| crystal | symmetry | system | functional | median heat-carrier MFP [nm] | median v_g of heat-carrying phonons [km/s] | median τ_ph (heat carriers) [ps] |
|---|---|---|---|---|---|---|
| ZrNb3O6 | R-3 | at 600 K | r²SCAN | 49 | 3.5 | 12 |
| trigonal ZnBeSe2 | P3m1 | at 300 K | r²SCAN | 110 | 2.5 | 41 |
| cubic ordered Mg0.75Cd0.25Te | P-43m | at 300 K | r²SCAN+rVV10 | 120 | 1.8 | 74 |
| monoclinic Ba3MnSb2O9 | C2/c | at 300 K | r²SCAN+U | 5.8 | 2.3 | 2.8 |
| tetragonal LaBiO2Te | I4mm | at 300 K | r²SCAN | 4.3 | 1.8 | 2.5 |
| orthorhombic Cd2ZnO3 | Imm2 | at 300 K | r²SCAN | 37 | 2.2 | 16 |
| trigonal Mn4Ta2O9 | P-3c1 | at 600 K | r²SCAN+U | 14 | 2.7 | 3.4 |
| monoclinic RhNbO4 | P2/c | at 600 K | r²SCAN | 22 | 3.5 | 5.2 |
| AgInTeSe | Cc | at 300 K | r²SCAN+rVV10 | 30 | 1.5 | 18 |
| alpha-BaCaAlF7 | - | at 300 K | r²SCAN | 14 | 2.3 | 5.3 |
| hexagonal SrCo6O11 | P63/mmc | at 300 K | r²SCAN+U | 59 | 4.0 | 14 |
| ZnCr2O6 | C2/m | at 300 K | r²SCAN+U | 2.2 | 2.8 | 0.82 |